DFT results

compound & space group & method & K0 [GPa] \\
\hline
potassium erbium tungstate & C2/c & r2SCAN & 107 \\
Hf5N4 & I4/m & r2SCAN & 241 \\